First-principles data

Calculations on ordered Hf0.6Zr0.4N (C2/m) with GGA-PBEsol yield a density of states within about 0.4 eV of the Fermi level of 0.308 states/eV per atom.

With GGA-PBE, we obtain for Ti2C (I4_1/amd) a density of states within about 0.4 eV of the Fermi level of 0.738 states/eV per atom.

Calculations on PdAs2 (Pa-3) with DFT-LDA yield a density of states within about 0.4 eV of the Fermi level of 0.223 states/eV per atom.

With TPSS, we obtain for O substituting for B in V5B2Si (Fmmm) (1 of 8 replaced) a density of states within about 0.4 eV of the Fermi level of 0.410 states/eV per atom.

Calculations on MoHf3N2 (Amm2) with GGA-PBE yield a density of states within about 0.4 eV of the Fermi level of 0.488 states/eV per atom.

With PW91, we obtain for Ag substituting for Au in AuLi3 (Fm-3m) (1 in 8) a density of states within about 0.4 eV of the Fermi level of 0.339 states/eV per atom.

With r²SCAN, we obtain for ordered MoP0.5As1.5 (Cm) a density of states within about 0.4 eV of the Fermi level of 0.305 states/eV per atom.

With rev-vdW-DF2, we obtain for 1T-TaSe2 (ε_biaxial = -2.25%, strain plane (0001)) a density of states within about 0.4 eV of the Fermi level of 0.455 states/eV per atom.